Simulation summary

HfTi5C4 (P3m1) by LDA → DOS near EF (about ±0.2 eV) 0.330 states/eV per atom
CsN4RbV2 (F-43m) by HSE06 → formation energy per atom -0.84 eV atom⁻¹
O3SnTi (I4/m) by r2SCAN → formation energy per atom -2.54 eV atom⁻¹
Mg3Te7Zn4 (Cm) by r2SCAN → bulk modulus 44 GPa
Pt3Sc4Zn (P4/mmm) by LDA → DOS near EF (about ±0.2 eV) 0.602 states/eV per atom
C2SeSn4Te (P-6m2) by N12 (remark: doubtful: it relaxed to a cell whose proportions differ from the given one's by over 8%) → formation energy per atom 0.60 eV atom⁻¹
Ir2Nb3Ti3 (Pmm2) by PBEsol → DOS near EF (about ±0.2 eV) 0.825 states/eV per atom, arithmetic mean of the Voigt and Reuss shear moduli 84.91 GPa, E_VRH 224.8 GPa, Poisson's ratio (Hill) 0.324, polycrystalline P-wave velocity 5.570 km/s, aggregate shear-wave velocity VS 2.843 km/s
AsGa4In3P6 (R3m), (0001) in-plane biaxial strain of +3% by HSE06 → computed Eg^dir 1.115 eV, strain energy 20.73 meV/atom, mean in-plane stress (negative in compression) 4.631 GPa
LaCuF4 (P4/mmm) by PBEsol (remark: doubtful) → direction-averaged optical dielectric constant 3.115, n_avg (long-wavelength limit, mean over directions) 1.765
MgNTi2 (C2/m) by HSE06 (remark: doubtful: it includes the strain energy of another functional's geometry) → formation energy per atom -0.99 eV atom⁻¹
Cl6IrLiTl (P312) by PBEsol → ρ 4.699 g/cc, nearest-neighbor distance averaged over all atoms 2.412 Å, lattice constant a 6.328 Å
Co3Ni2Pt6Rh (I4/mmm) by MACE-MPA-0 (machine-learned potential) → bulk modulus 237 GPa